- Sn₃S₂Se₃Te, As dopant on a Se site (As_Se) (site 2 of 3) in a sheet, sublattice concentration 1/9: PBE (remark: doubtful) b-axis length 20.07 Å
- Ga₄TeSe₃ (space group #10), sheet, layer count 1: PBE+D3(BJ) (remark: doubtful) ionization energy 5.38 eV
- A15 V₃Sn (space group #223): AM05 theoretical energy gap 0.00 eV; vs observed: band gap = 0 eV (A15, a metal, no gap)
- CdSn2O3 (space group C2/m), F substituting for O (next to 1 Cd and 3 Sn), 1 in 18: r2SCAN+rVV10 (remark: doubtful: it includes the strain energy of another functional's geometry) substitution energy E_sub 0.10 eV